Computed values

compound  space group  case  theory  remark  result
trigonal MgCdZn2O4  P3m1  (0001) biaxial strain, ε = -0.5%  DFT-PBE  -  mean atomic volume 13 Å³/atom
monoclinic Pb3Sn2S4Se  Cm  -  DFT-PBE  doubtful: the gap is so narrow that the bands may be crossed or inverted  calculated electronic band gap 0.1 eV
tetragonal Sr2PbSnO6  I4/m  6 GPa  DFT (r2SCAN)  -  cell parameter a 5.685 angstrom; c lattice constant 8.370 angstrom; density 7.331 g/cc; mean nearest-neighbour (NN) spacing 2.150 angstrom
tetragonal SnCd2Se3  I4/mmm  -  DFT-PBE  -  near-Fermi-level density of states (DOS, window half-width ≈ 0.2 eV) 0.191 states/eV per atom